Calculated properties

Q: What does r²SCAN+D3(BJ) give for BaGaAlSeS3 (Aem2, No. 39) (remark: doubtful: it includes the strain energy of another functional's geometry)?
A: The alloy formation enthalpy from the P4/nbm parent compounds BaGaAlS4 and BaGaAlSe4 is 4.676 meV/atom.